Calculated properties

DFT (PBEsol) predicts that a film, in (100) orientation, of BaCuGe3 (about 9 Å thick (on the ordered crystal's own axes), with Au for the outermost Cu) (remark: doubtful) has a density of states within about 0.2 eV of the Fermi level of 0.285 states/eV per atom.
DFT (PBEsol) gives the point defect Er_Mg in MgCN2 [R-3m, rhombohedral] (1 in 16) a calculated gap between filled and empty levels of 0.000 eV.
PET-MAD-S 1.6+D3(BJ) (machine-learned potential) gives the (100) surface of Hg2SeTe [P-4m2] (20.2 Å film) a surface energy of 0.30 J/m2.
DFT (PBEsol) predicts that La2CdZnSbPO2 [I2_12_12_1, orthorhombic] has an energy of mixing from La2CdZnSb2O2 and La2CdZnP2O2 in the P-4m2 structure of 19.90 meV/atom.